First-principles data

[ωB97M-V//ωB97X-D3(BJ)] gas-phase ligand exchange Ni(dmap)2 + SiH(CH3)3 → NiH(dmap) + Si(CH3)3(OCH(CH2N(CH3)2)(CH3)), dmap: 1-dimethylamino-2-propoxide: Eckart tunneling coefficient at the highest-lying TS of the triplet channel at 100 °C = 1, Eckart tunneling coefficient at the highest-lying TS of the triplet channel at 200 °C = 1, Eckart tunneling coefficient at the highest-lying TS of the triplet channel at 300 °C = 1, Eckart tunneling coefficient at the highest-lying TS of the triplet channel at 400 °C = 1
[HSE06 ΔSCF] HfO₂/SiO₂ gate stack on Si(001), O atom (bonded to 2 Si at 1.65 to 1.66 Å with an angle of 145°; 1.7 Å from the defect's centre; 0.1 Å into the Si from the Si/SiO2 interface at the channel's upper face) at a Si dangling bond (backed by two Si and one O) (charge 0; spin moment 1 μB; 0.6 Å into the Si from the Si/SiO2 interface at the channel's upper face) in a stack (remark: atoms' shifts narrowly missed their lab check; one small model of the interface; the mean of any spin-split line): O 1s chemical shift relative to the same atom in the absence of the defect = -0.12 eV
[r2SCAN on r2SCAN+rVV10 geometries] bare Ge(100), with buckled dimers (p(2×2)), C atom (in C4H10AlO; bonded to H, O and 2 C) of the adsorbed product of the step AlMe2(OiPr) → AlMe(OiPr)* + Me*, coverage 0.78 per nm² (remark: the product may have lower forms): ground-state q_Bader(C) = 0.45 e
[r²SCAN] amorphous In-Ga-Zn oxide (In:Ga:Zn = 4:1:1), Ga atom (with a share of the trapped electrons; neighbours O at 1.85, 1.87 and 1.90 Å; nearest metal In at 2.79 Å; 1.66 Å from the defect) at an O vacancy with one H 3.7 Å away (charge -1; as H on metal; the missing O was bonded to 4 In; the metals nearest to the vacant site are Ga at 1.7 Å, In at 1.7 Å, In at 1.8 Å, In at 3.2 Å and Zn at 3.6 Å) (remark: not checked against measurements; a learned potential made the glass; it may ionize in a larger cell; metals trap two of the electrons, and in HSE06 such forms are almost never as stable as charge +1; without the cell's charged background, about 0.2 eV higher per unit of positive charge; with the core hole its sign may differ): initial-state Ga 1s binding energy relative to the average for gallium in the defect-free film = 0.08 eV, initial-state contribution to the Ga 1s binding energy shift, referenced to the same atom with no defect present = 0.39 eV